Calculated properties

Experimentally, unstrained AgGaO2 (β, Pna21) has a band gap of 2.1 eV. We ran hybrid DFT (HSE06) on AgGaO₂ (silver gallium oxide) (space group Pna2₁, No. 33) (strained +3.6% in shear between [001] and [010]) and found that its computed smallest direct gap is 1.933 eV, its median energy of the optical transitions is 9.708 eV, its energy relative to the unstrained cell is 1.680 meV/atom and its shear stress is 1.083 GPa.
When Ca₄TaNbO₉ (space group P3c1, No. 158) is calculated with DFT (PBEsol), the computed smallest direct gap is 4.150 eV.
We ran DFT (r2SCAN) on ordered Cs₂Cd₀.₅Zn₀.₅Ge (space group C2/m, No. 12) ((001) in-plane biaxial strain of -3%) and found that its computed smallest direct gap is 0.682 eV.
When Ag₃GeF₇ (space group R3m, No. 160) (-3% [112̄0] uniaxial strain) is calculated with GW (G0W0@HSE06), the computed smallest direct gap is 4.023 eV.
When ordered CdS₀.₅Se₀.₂₅Te₀.₂₅ (space group P3m1, No. 156) (-2% [0001] uniaxial strain) is calculated with PBE0, the computed smallest direct gap is 1.455 eV.
When ordered Si₀.₂₅Ge₀.₇₅ (space group Imm2, No. 44) is calculated with vdW-DF-cx (remark: doubtful: the gap is so narrow that the bands may be crossed or inverted), the computed smallest direct gap is 0.067 eV.
When Pb4CdS2Se3 (space group R-3m) is calculated with r2SCAN+SOC, the computed smallest direct gap is 0.340 eV.
When AgCuAlInS₄ (space group I4̄, No. 82) is calculated with DFT (r2SCAN), the computed smallest direct gap is 0.856 eV.
When SnGe₅SeTe₅ (space group Cm, No. 8) is calculated with PBEsol0, the computed smallest direct gap is 1.340 eV.
When MgCd5S3Te3 (space group P3m1) (on the lattice of MgHg5S3Te3) is calculated with hybrid DFT (HSE06), the computed smallest direct gap is 0.949 eV.
When PdSnSe4 (space group C2/m) (started as P-1) is calculated with DFT (r2SCAN) (remark: doubtful: the gap is so narrow that the bands may be crossed or inverted), the computed smallest direct gap is 0.659 eV.
We ran rVV10 on C₂₀H₁₇N₃O₃ (space group P1, No. 1) (at 0.5 GPa) and found that its computed smallest direct gap is 2.823 eV.
We ran BEEF-vdW on Cd₃Sn₂Se₃TeS (space group Cm, No. 8) and found that its computed smallest direct gap is 1.298 eV.
We ran GLLB-SC on Y₂ZnSnO₆ (space group C2/m, No. 12) (at 2.5 GPa) and found that its computed smallest direct gap is 4.880 eV.
We ran hybrid DFT (HSE06) on ordered Cd₀.₅Hg₀.₅Se₀.₈₇₅Te₀.₁₂₅ (space group Pmm2, No. 25) and found that its computed smallest direct gap is 0.460 eV.
We ran B3PW91 on Fr₂Sb₃ (space group Fmmm, No. 69) (remark: doubtful) and found that its computed smallest direct gap is 0.959 eV.
When CdHgZn2Te2Se2 (space group P1) (on the lattice of MgHgZn2Te2Se2) is calculated with hybrid DFT (HSE06), the computed smallest direct gap is 1.290 eV and the hole mass (harmonic mean over directions) is 0.209 m_e.
When SrMgZnF6 (space group P312) (-0.5% biaxial strain in the (0001) plane) is calculated with DSH, the computed smallest direct gap is 11.95 eV.
We ran HSE06+D3 on NaTaI₆ (space group C2/m, No. 12) ((010) in-plane biaxial strain of +2%, no out-of-plane cell relaxation) and found that its computed smallest direct gap is 1.868 eV, its energy relative to the unstrained cell is 1.996 meV/atom and its mean in-plane stress, positive in tension is 0.396 GPa.
We ran QSGW on GeSnO₃ (space group R3m, No. 160) and found that its computed smallest direct gap is 5.199 eV.
When PbSrBiSbO₆ (space group F4̄3m, No. 216) is calculated with hybrid DFT (HSE06), the computed smallest direct gap is 2.477 eV.
We ran HSE06+D3(BJ) on C₂H₄P₄ (space group Cc, No. 9) and found that its computed smallest direct gap is 1.944 eV and its hole mass (harmonic mean over directions) is 0.832 m_e.
When PbH₄ (space group C2/c, No. 15) is calculated with evGW0@PBEsol, the computed smallest direct gap is 6.174 eV.
When ordered Mg₀.₅Cd₀.₅Se (space group I4̄2d, No. 122) (constrained to the MgHgSe₂ lattice) is calculated with hybrid DFT (HSE06), the computed smallest direct gap is 2.488 eV.
When Ba₂MnZnO₂SeS (space group P3m1, No. 156) (ferromagnetic (0001) sheets with alternating magnetization) is calculated with hybrid DFT (HSE06), the computed smallest direct gap is 1.913 eV and the largest spin moment on one atom is 4.458 μB.
When BeAu₂SiTeSe₃ (space group P1, No. 1) is calculated with hybrid DFT (HSE06), the computed smallest direct gap is 1.807 eV.
We ran DFT-LDA on BiAsOS₂ (space group P4/nmm, No. 129) (constrained to the BiSbOS₂ lattice) and found that its computed smallest direct gap is 0.625 eV.
When C3H12AlN (space group R3m) (on the lattice of C3H12GaN) is calculated with LDA+SOC, the computed smallest direct gap is 5.112 eV.
When C6H6N2O2Te (space group P-1) is calculated with DD-r2SCANH, the computed smallest direct gap is 4.239 eV.
We ran r2SCAN+D3(BJ) on GaAl₂B₂P₅ (space group R3m, No. 160) and found that its computed smallest direct gap is 1.173 eV.
When ordered PbZnSe₁.₇₅Te₀.₂₅ (space group P3m1, No. 156) is calculated with GW (G0W0@r2SCAN), the computed smallest direct gap is 1.045 eV.
When B4BiAsSb2 (space group Amm2) is calculated with WC, the computed smallest direct gap is 0.438 eV.